formula	symmetry	case	functional	remark	result
vitreous Na₂Si₂O₅	-	reaction Si-O + HF → Si-F + H-O of one molecule with one Si-O bond, reacted configuration for one typical 1.61 Å bond, starting first shell of attacked Si: 4 O, of departing O: 2 Si, starting angle at O 162°	r2SCAN+rVV10	a learned potential made the glass; other bonds change too	d(Si–O) between the attacked and leaving atoms 3.72 Å; internuclear distance r between the attacked silicon and the fluorine of the attacking molecule 1.62 Å; interatomic distance between the reacting molecule's F and the migrating H 1.80 Å; separation between the departing oxygen and the hydrogen being transferred 0.97 Å
breaking of the Si-N bond by H₂PO₄⁻(aq) in SiN_x modeled as the cluster Si(NH₂)(OH)₂-NH₂	-	extra explicit waters: 3, etchant: 1 M, mechanism: associative	PBE0-D3(BJ)/SMD//B3LYP-D4	this method missed its lab check; the change with temperature is unreliable; ωB97M-V's Si-N barriers are far below those from measured etch rates	log10(k_Eyring/s⁻¹) per bond at 80 °C with 1 mol/L etchant 7.7; log10(k_Eyring/s⁻¹) per bond at 160 °C with 1 mol/L etchant 6.9
AlH3(N(CH3)3) adsorbed on Al/Rh-terminated RhAl(110) precovered with 3.0 PF3 per nm²	-	1.01 nm² cell	rev-vdW-DF2	this method missed its lab check on clean surfaces	adsorbate binding energy (negative = attractive) -3.03 eV
Sr/Ta co-substituted Pca2₁ HfO₂ (Sr on 3.12% of cation sites, Ta on 6.25% of cation sites)	-	cell relaxed to zero stress, single Hf₂₉Ta₂SrO₆₄ SQS, all units switched together through Pbcm, oxygen penetrating the cation planes	DFT (PBEsol)	not checked against measurements	transition-state energy for polarization switching, relative to the initial polar state 157.6 meV per formula unit; energy of the switched state referenced to the as-built state, dopants staying on the same sites -0.2 meV per formula unit; spontaneous polarization Ps (half the switched charge along c) 67.6 μC cm⁻²
gas-phase oxygen transfer Ru(CH3)Cp(CO) + N2O → RuO(CH3)Cp(CO) + N2	-	-	ωB97X-D3(BJ)	-	entropy change of the reaction at 298 K and 1 bar 3.8 J/(mol K); ΔZPE of reaction -4.4 kJ/mol
beta-gallium sesquioxide	C2/m	Mg-Mg pair (Mg_Ga–Mg_Ga), charge +1, spin 3/2, on the Ga site with 6 O at a mean 2.00 Å and the Ga site with 6 O at a mean 2.00 Å, about C1 symmetry, nucleus: O with 2 Ga at 1.91 to 2.10 Å and 1 Mg at 2.14 Å, 3.15 Å from the atom with the most spin	HSE06 hybrid DFT	-	smallest-magnitude principal value of the ¹⁷O hyperfine tensor 25.4 MHz; principal component of A(¹⁷O) with the second-largest magnitude 26.0 MHz; largest-magnitude principal value of the ¹⁷O hyperfine tensor -104 MHz; core spin-polarisation contribution to A_iso(¹⁷O) 36.8 MHz
product adduct in the gas-phase ligand-exchange reaction of NbF₅ with SiCl(CH₃)₃ to give NbClF₄ and SiF(CH₃)₃	-	singlet state	ωB97X-D3(BJ)	-	S_rel (298 K, 1 bar, separated reactants as zero) -149.6 J/(mol K); Hirshfeld partial charge summed over the first reactant's atoms -0.09 e
free-standing Hf₀.₅Zr₀.₅O₂ slab (parent phase: tetragonal P42/nmc, orientation: (001), cation layers: 5)	-	indices in the a, b, c = 3.6, 3.6, 5.2 Å setting, Hf/Zr alternating plane by plane, adsorbate-free	PBEsol on r2SCAN+rVV10 geometries	not checked against measurements; it may have no barrier to the lower form; only metastable	surface energy (mean of both faces) 1.4 J m-2; ΔE_tot w.r.t. the bulk P21/c phase 550.4 meV per cation; absolute electrostatic potential energy difference between the vacuum regions on either side of the slab 0.01 eV
bare Ta(110)	-	Al atom (in CH3Al; bonded to C, and to 4 Ta of the surface) of the adsorbed product of the step AlMe2* → AlMe* + Me* (earlier: AlMe3 monomer dissociates at its bond to Me), coverage 0.81 per nm²	r2SCAN ΔSCF on r2SCAN+rVV10 geometries	its lab check passed, but had no case like this; its calibration, in a metal, may not carry over; the product may have lower forms	binding energy of the Al 2p3/2 photoemission line (zero at the Fermi level, calibrated using one measured line) 71.91 eV
a-InGaO (In:Ga = 3:1)	-	In atom (bonded to 6 O; 2.92 Å from the defect) at interstitial H (charge +1; as a hydroxyl; nearest metals In at 2.7 Å, In at 2.7 Å, In at 2.8 Å, In at 2.9 Å and In at 3.0 Å)	HSE06 on r2SCAN geometries	such values missed their lab check, which had only other elements; a learned potential made the glass; includes a lasting rearrangement of the glass	C_Q(¹¹⁵In) 256 MHz
loss of one Cl atom from adsorbed AlHCl₂ to the surface, forming AlHCl* and Cl*, on Al-terminated NiAl(100)	-	-	rev-vdW-DF2	this method missed its lab check	transition-state energy relative to the adsorbed reactant 0.26 eV; energy of the activated complex relative to the reactant in the gas phase -2.33 eV
amorphous In-Ga-Zn oxide (In:Ga:Zn = 2:1:2)	-	Ga atom (bonded to 5 O; 2.54 Å from the defect) at interstitial H (charge +1; as a hydroxyl; nearest metals Zn at 2.5 Å, Ga at 2.5 Å, Zn at 2.5 Å, In at 2.7 Å and In at 2.7 Å)	LAK on r2SCAN geometries	such values missed their lab check; a learned potential made the glass; includes a lasting rearrangement of the glass	⁷¹Ga quadrupolar coupling constant C_Q -21.0 MHz
reaction AlH3(N(CH3)3)* → AlH3* + N(CH3)3* on Al/Ir-terminated IrAl(110) precovered with 2.9 PF3 per nm²	-	supercell area of 1.02 nm²	harmonic transition-state theory on rev-vdW-DF2	this method missed its lab check on clean surfaces' barriers; only an estimate, as no saddle converged; may be too fast, as any rise to the separated fragments isn't counted	log10(reaction probability per collision from the gas) at 300 °C, site blocking by the layer ignored 0.0
α-cristobalite SiO₂(101) surface with 2.4 OSi(CH3)3 and 2.4 OH groups per nm²	-	Mo atom (bonded to 5 Cl, and to O of the surface) of intact adsorbed MoCl5, at a coverage of 0.61/nm²	r2SCAN+rVV10	one of several forms of this termination	shortest Mo-Cl bond distance 2.24 Å; longest Mo-Cl bond distance 2.35 Å; adsorbate–substrate bond distance d(Mo–O) 2.30 Å; height h above the top non-H atom of the adsorbate-free slab -1.3 Å
aqueous cleavage of the Si-Si bond of SiH2-SiH2 in the ring SiH2(SiH2)4 (a cluster model of amorphous silicon) by water	-	3 additional explicit water molecules, pure water, direct pathway without an adduct	ωB97M-V/C-PCM//B3LYP-D4	this method missed its lab check	overall free-energy barrier ΔG‡ (25 °C, largest climb from the reactants or any earlier minimum) 128.0 kJ/mol; log10 of the per-bond transition state theory rate in s⁻¹ at 25 °C in pure H2O -9.6
pristine GaAs(001) c(4×4)β	-	reaction In(CH3)3(g) → In(CH3)2* + CH3* (dissociative adsorption) at the two atoms of one dimer (bare As and bare As), central member of a block of dimers, supercell area 1.28 nm²	transition-state theory on rev-vdW-DF2//r2SCAN+rVV10	r2SCAN+rVV10 missed its lab check on barriers	lg(r/s⁻¹) per free surface site, gas → TS, 1 Torr, 400 °C -5.4; lg(r/s⁻¹) per free surface site, gas → TS, 1 Torr, 550 °C -4.4; lg(r/s⁻¹) per free surface site, gas → TS, 1 Torr, 700 °C -3.7; base-10 logarithm of the rate constant (s⁻¹) at 400 °C, with the adsorbed state as the initial state 3.1; base-10 logarithm of the rate constant (s⁻¹) at 550 °C, with the adsorbed state as the initial state 4.7; base-10 logarithm of the rate constant (s⁻¹) at 700 °C, with the adsorbed state as the initial state 5.8